DFT results

When Si4ON4 (space group Pmm2) is calculated with DFT-r2SCAN, the D$_{calc}$ is 2.75 g/cm3, the energy relative to competing phases is 98 meV atom⁻¹ and the energy of cohesion is 5.94 eV/atom.
When rhombohedral PbMgF$_{6}$ (space group R$\bar{3}$) is calculated with DFT-PBE, the D$_{calc}$ is 4.67 g/cm3, the energy relative to competing phases is -49 meV atom⁻¹ and the energy of cohesion is 3.94 eV/atom.
We ran r2SCAN+rVV10 on monoclinic CaSe$_{7}$O$_{15}$ (space group Pm) and found that its cell volume per atom is 14 Å³/atom.
We ran r2SCAN+rVV10 on Nd(OH)3·H2O (space group Pnma) and found that its cell volume per atom is 9 Å³/atom.
We ran DFT-HSE06 on WO3 (space group P6mm) and found that its computed E$_{gap}$ is 3.7 eV. As measured, WO3 (monoclinic) has a band gap of 2.6 eV (approximate value).
When tetragonal Co$_{2}$FeAl (space group I4/mmm) is calculated with DFT-r2SCAN, the magnetic moment per atom is 1.2 Bohr magnetons per atom. In the lab, Co2FeAl (Fm-3m) shows a saturation moment per atom of 1.32 μB (low temperature compared to Tc, SQUID magnetometry).
When tetragonal Pb$_{2}$MgF$_{6}$ (space group I4/mmm) is calculated with DFT-r2SCAN, the D$_{calc}$ is 7.60 g/cm3, the energy relative to competing phases is 6 meV atom⁻¹ and the energy of cohesion is 4.37 eV/atom.
We ran DFT-r2SCAN on monoclinic Zr$_{2}$NiSi$_{2}$ (space group C2/m) and found that its G-modulus is 86 GPa and its Young's modulus of elasticity is 221 GPa.